Calculated properties

rubidium neptunium niobium oxide (RbNpNbO6) (Imma) by r2SCAN shifted to the HSE06 gap => zero-frequency electronic refractive index 2.09, high-frequency dielectric constant 4.38, n(589 nm) 2.18, long-wavelength refractive-index anisotropy 0.039, birefringence at a wavelength of 589 nm 0.046, Abbe coefficient 17
YNi2Ge (P63/mmc) by r2SCAN meta-GGA => bare conduction-electron plasma energy Ep 5.25 eV, minimum unscreened plasma energy over polarizations 4.12 eV, energy of the lowest plasmon mode 14.68 eV, plasmonic figure of merit −ε′/ε″ at 633 nm 0.10, absorptance averaged over the solar spectrum in the opaque limit 42 %, VLT (10 nm film) 38 %
cesium gold bromide (Cs4AuBr3) (Cmmm) by r2SCAN meta-GGA => non-SOC r2SCAN band gap 3.74 eV
CaAg4 intermetallic (I4/m) by r2SCAN meta-GGA => V/N 19.6 Å³/atom
CsGdW2O8 (P-3m1) by r2SCAN shifted to the HSE06 gap => zero-frequency electronic refractive index 1.71, high-frequency dielectric constant 2.93, n(589 nm) 1.74, long-wavelength refractive-index anisotropy 0.036, birefringence at a wavelength of 589 nm 0.037, Abbe coefficient 39
Pd3Pt2Al intermetallic (Cmmm) by r2SCAN meta-GGA => absorption cross section per unit volume of a small sphere in water from 400 to 700 nm 16 μm²/μm³, absorption cross section per unit volume of a small sphere in water from 700 to 1350 nm 3.3 μm²/μm³
titanium nickel silicide (Ti2Ni3Si4) (Cmce) by r2SCAN meta-GGA => interband contribution to ε2 at 3 eV 16, interband contribution to ε2 at 5 eV 11
Y4Ga3Sn intermetallic (Pmm2) by r2SCAN meta-GGA => C44 42.1 GPa, C55 41.9 GPa, C66 75.8 GPa
NaFeUN3 (P21/m) by r2SCAN meta-GGA => electron mass parallel to the b-axis 2.0 m_0, effective mass mn* for electrons 2° away from [101] 7.8 m_0
CaVNiP2 (I-4m2) by r2SCAN meta-GGA => bare conduction-electron plasma energy Ep 2.21 eV, minimum unscreened plasma energy over polarizations 2.12 eV, energy of the lowest plasmon mode 18.03 eV, absorptance averaged over the solar spectrum in the opaque limit 56 %, VLT (10 nm film) 32 %, energy width ΔE of the hyperbolic window 0.00 eV
HfZr5Al2 (Pbam) by r2SCAN meta-GGA (remark: metallic, and in good metals electrons carry most of the heat) => ratio of bulk modulus to shear modulus 1.70, longitudinal speed of sound 5.20 km s⁻¹, vt 2.99 km s⁻¹, average sound velocity 3.32 km s⁻¹, Debye temperature θD 359 K, κL,min 0.82 W m⁻¹ K⁻¹
strontium lanthanum yttrium sulfide (SrLaY2S4) (P2/m) by r2SCAN meta-GGA => La 5d orbital occupancy per atom 2.3, La 4f orbital occupancy per atom 0.2, centre of gravity of the occupied La 4f states with respect to the Fermi energy -2.54 eV, Y 4d orbital occupancy per atom 2.1, S 3p orbital occupancy per atom 4.8, centre of gravity of the occupied S 3p states with respect to the Fermi energy -5.05 eV
neptunium copper arsenide (NpCuAs2) (P4/nmm) by r2SCAN meta-GGA => product of resistivity and electron mean free path along the least favourable axis 339 ×10⁻¹⁶ Ω m²
La4NiIn (P21/m) by r2SCAN meta-GGA => C46 4.0 GPa
Hf2Ir3Zn2 intermetallic (C2/m), recoil-free γ-ray resonance absorption by iridium-193 by r2SCAN meta-GGA => mean IS (vs. metallic Ir) 0.39 mm/s
Tl3Cu2NiF9 (P-3m1) by r2SCAN+U => V/N 13.7 Å³/atom
lithium europium magnesium germanide (Li2EuMg2Ge2) (R-3m) by r2SCAN meta-GGA => NN Li–Ge separation 2.60 Å, NN Mg–Ge separation 2.81 Å, NN Eu–Mg separation 3.31 Å
La3ZnAl2 intermetallic (P4/mmm) by r2SCAN meta-GGA => C11 69.7 GPa, C12 35.0 GPa, C13 41.4 GPa, C33 68.3 GPa, C44 42.2 GPa, C66 42.5 GPa
α-MnS (Fm-3m) by HSE06 hybrid DFT => calculated energy gap 2.87 eV
Ca2Mg5Zn2Al (P4/mbm) by r2SCAN meta-GGA => Ca 3d partial density of states at the Fermi level per eV per Ca atom 0.66, Zn 3d partial density of states at the Fermi level per eV per Zn atom 0.005, Al 3p partial density of states at the Fermi level per eV per Al atom 0.60
Cs2As2Te5 (P-1) by r2SCAN+rVV10 => energy above hull (E_hull) 93 meV/atom, atomization energy per atom 2.68 eV/atom, ρ 4.98 g cm⁻³, heat of formation with spin-orbit effects included -0.439 eV/atom
Ta3Nb4W2 intermetallic (C2/m) by r2SCAN meta-GGA => C11 274 GPa, C12 166 GPa, C13 182 GPa, C22 301 GPa, C23 161 GPa, C33 287 GPa
CaBe2Ge2-type ThNi2P2 by r2SCAN meta-GGA => calculated band gap including spin-orbit coupling 0.00 eV
C20H22Cl2CuN2O2 (P-1) by r2SCAN+rVV10 => V/N 9.3 Å³/atom